Computed values

crystal & case & theory & remark & nuclear quadrupole coupling constant C_Q of ¹⁷O [MHz] \\
\hline
amorphous In-Zn oxide (In:Zn = 1:5) & O atom (bonded to 4 Zn; 3.07 Å from the defect) at interstitial H (charge -1; as a hydroxyl; nearest metals Zn at 2.4 Å, Zn at 2.4 Å, Zn at 2.4 Å, Zn at 2.6 Å and Zn at 2.7 Å) & LAK on r2SCAN geometries & such values missed their lab check; a learned potential made the glass; metals trap two of the electrons, and in HSE06 such forms are almost never as stable as charge +1; includes a lasting rearrangement of the glass & 1.28 \\